Calculated properties

NiNpCl6 (P-31m) was studied in r2SCAN+U+rVV10, where its V/N equals 26.7 Å³ per atom.